Simulation summary

[r2SCAN meta-GGA] (1 1 1)-oriented Ag2CuAsS4 surface (I-42m) (remark: may be polar): surface energy σ = 0.33 J/m²
[r2SCAN meta-GGA] (1 1 1)-oriented Al2SiO5 surface (Cmc21) (remark: may be polar): surface energy σ = 1.66 J/m²
[r2SCAN meta-GGA] MoMn4Ru3 (P-6m2), (0001) surface: surface energy σ = 2.00 J/m²
[r2SCAN+rVV10] (2 0 1)-oriented MgBeB4C4 surface (Cm) (remark: may be polar): surface energy σ = 2.41 J/m²
[r2SCAN+rVV10] Co2MnO5(OH) (Cm), (20-1) surface: surface energy σ = 1.24 J/m²
[r2SCAN+rVV10] (1 0 0)-oriented Fe2Ge surface (Pbcm): surface energy σ = 1.34 J/m²
[r2SCAN+rVV10] (0001)-oriented NiCoMnMo4B7N7S8Cl6 surface (P-3): surface energy σ = 0.11 J/m²
[r2SCAN meta-GGA] (1 0 1)-oriented Co3NiAlSi3 surface (P1), spin-unpolarized: surface energy σ = 2.29 J/m²
[r2SCAN meta-GGA] (0 2 1)-oriented BaFe2S4 surface (Cccm) (remark: may be polar): surface energy σ = 0.51 J/m²
[r2SCAN meta-GGA] YCoC2 (Amm2), (211) surface, no spin: surface energy σ = 1.90 J/m²
[r2SCAN+rVV10] (11-23)-oriented K2AgHgAsSe surface (P-3m1): surface energy σ = 0.58 J/m²
[r2SCAN meta-GGA] (1 0 0)-oriented Hf4CrNi3As4 surface (Pm): surface energy σ = 1.75 J/m²